Computed values

Crystal & Space group & Functional & Result \\
\hline
SrNi4Sb12 & Im-3 & DFT (r2SCAN) & dNN(Ni–Sb) 2.60 Å; dNN(Sr–Sb) 3.49 Å \\
HfNbMnFe & F-43m & DFT (r2SCAN) & calculated Eg 0.00 eV \\
CaAg2 & Cmcm & DFT (r2SCAN) & worst-axis resistivity scaling figure of merit ρ0 × λ 17.9 ×10⁻¹⁶ Ω m² \\
Y6CN2S3 & C2/m & DFT (r2SCAN) & 3p orbital population per S atom (occupied states) 4.7; S 3p-band center vs. EF (occupied states) -4.93 eV \\
SrZrN2 & R-3m & DFT (r2SCAN) & E(VB) − E(VB−1) 0.00 eV \\
Rb3WO3F3 & R3 & DFT (r2SCAN) & cohesive energy per atom with spin-orbit coupling (SOC) 4.84 eV atom⁻¹ \\
CrNiIr6 & P4/mmm & DFT (r2SCAN) & site-averaged Cr spin moment ms in atom-centred spheres 2.27 μ_B \\
CaPt5B2 & Immm & DFT (r2SCAN) & ε1 at 633 nm -1.8; imaginary part of the relative permittivity at 633 nm 29 \\
MnAu2(CN)8·8H2O & P-1 & r2SCAN+rVV10 & mean Mn Bader volume 9.9 Å3; mean Au Bader volume 20.0 Å3; mean C Bader volume 11.6 Å3; mean O Bader volume 18.8 Å3; mean N Bader volume 22.1 Å3; mean H Bader volume 1.8 Å3 \\
InICl2 & C2/m & r2SCAN+rVV10 shifted to the HSE06 gap & refractive index at 589 nm in a direction 36° from the a axis 1.95; index of refraction for b-polarized light (589 nm) 2.10; principal index of refraction at λ = 589 nm with vibration direction 48° from c 2.13 \\
Y3Ni4 & Immm & DFT (r2SCAN) & mean Y Bader volume 16.4 Å3; mean Ni Bader volume 20.6 Å3 \\
Y6Ge2AsSe3 & C2/m & r2SCAN+rVV10 & unsigned quadrupole coupling constant (QCC) of As 12.3 MHz; highest pure quadrupole resonance frequency of arsenic 6.45 MHz \\
Ca3Cu7Ag2 & R-3m & DFT (r2SCAN) & EFG tensor eigenvalue Vzz for Ag -8.27 ×10²¹ V/m²; electric field gradient asymmetry η at the silver nucleus 0.00 \\
Ti4V3Ni5 & Amm2 & DFT (r2SCAN) & mean Ti Bader volume 11.0 Å3; mean V Bader volume 12.8 Å3; mean Ni Bader volume 15.2 Å3 \\
Ta5Nb4Mo & P4/mmm & DFT (r2SCAN) & density of states at the Fermi energy including spin-orbit interaction 1.26 per eV per atom \\
Ba17Sr12 & R3m & DFT (r2SCAN) & elastic tensor component C11 15.7 GPa; elastic tensor component C12 6.1 GPa; elastic tensor component C13 7.1 GPa; elastic tensor component C33 13.0 GPa; elastic tensor component C44 4.6 GPa; elastic tensor component C14 -1.5 GPa \\